Computed values

We ran r2SCAN meta-GGA on Ta4GeB2As (space group P-6m2, no. 187) and found that its color coordinate L* is 75, its redness (a*) is 3, its b* (CIELAB color) is 5 and its chroma in the CIE L*a*b* colour space is 6.